Computed values

CdHg2MgTe4 (cadmium mercury magnesium telluride) (I-4)
functional: r2SCAN+D3(BJ)-ATM
enthalpy of formation: -0.5 eV atom⁻¹

InSeI (C2/m)
functional: rVV10
remark: doubtful: it relaxed to a cell whose proportions differ from the given one's by over 8%
enthalpy of formation: -0.6 eV atom⁻¹

SrZn2F6 (C2/m)
functional: MS-PBEl
remark: doubtful: it includes the strain energy of another functional's geometry
enthalpy of formation: -2.7 eV atom⁻¹

GaSbS2 (P2/c)
functional: HSE
enthalpy of formation: -0.4 eV atom⁻¹

Cs3OI (Pm-3m)
functional: r²SCAN
enthalpy of formation: -1.4 eV atom⁻¹

TiTa2Ru3 (P4/mmm)
functional: HSE
remark: doubtful: it includes the strain energy of another functional's geometry
enthalpy of formation: -0.6 eV atom⁻¹

Hf3S3Se2Te (P3m1)
functional: rev-vdW-DF2
enthalpy of formation: -1.5 eV atom⁻¹

BaSrCaFeS6 (F-43m)
functional: mBEEF
enthalpy of formation: -1.2 eV atom⁻¹

Co4S3OCl4 (P3m1)
functional: rVV10
enthalpy of formation: -0.7 eV atom⁻¹

Zn5S2Te3 (Imm2)
functional: PET-OMat-S+D3(BJ) (machine-learned potential)
enthalpy of formation: -0.5 eV atom⁻¹

Nb2CoRh5 intermetallic (I4/mmm)
functional: HSE
enthalpy of formation: -0.5 eV atom⁻¹

In3AlNSb3 (Cm)
functional: HSE
enthalpy of formation: -0.1 eV atom⁻¹

PbHgS2 (lead mercury sulfide) (P3m1)
functional: rev-vdW-DF2
enthalpy of formation: -0.3 eV atom⁻¹

GaAlS3 (R32)
functional: HSE
remark: doubtful: it includes the strain energy of another functional's geometry
enthalpy of formation: -0.9 eV atom⁻¹

TaVGa2 intermetallic (Amm2)
functional: r²SCAN
enthalpy of formation: -0.2 eV atom⁻¹

Lu2AlGaW2O12 (P-3)
functional: r²SCAN
enthalpy of formation: -2.8 eV atom⁻¹